Calculations on ScZr2Ir3 [P4/mmm] with DFT-r2SCAN yield a λ at the reflectance dip of 510 nm and a reflectance R(λ_dip) of 36 %.